Simulation summary

pyridine adsorbed on GaN(0001), with three F for every four top Ga atoms, coverage 0.95 per nm², intact by RPBE-D3//r2SCAN+rVV10 (remark: not checked against measurements; the slab has an unscreened polarization field; a bond of the surface opens) -> E_ads (negative for stable adsorption) -1.87 eV